## ordered MgSn₀.₅Si₀.₅P₂ (P1), (201) facet
r²SCAN+rVV10 results
surface energy σ: 0.89 J/m2

## Zn₃AsTe₂ (Cmc2₁), (001) facet
r²SCAN+rVV10 results
surface energy σ: 0.45 J/m2

## MoC (P42mc), (112) surface
DFT (r2SCAN) results
surface energy σ: 3.50 J/m2

## LaCuSb2 (P4/nmm), (103) surface
DFT (PBEsol) results
surface energy σ: 0.89 J/m2

## chalcopyrite lithium gallium telluride (I4̄2d), (101) facet
r²SCAN+rVV10 results
surface energy σ: 0.47 J/m2

## Y4In2Se7 (C2/m), (021) surface
r²SCAN+rVV10 results
surface energy σ: 0.74 J/m2

## ordered Sr₀.₅Ca₀.₅SO₄ (Pmmn), (001) facet
DFT (r2SCAN) results
surface energy σ: 0.44 J/m2

## beta′-MoO3 (P21/c), (100) surface
r²SCAN+U+rVV10 results
surface energy σ: 0.53 J/m2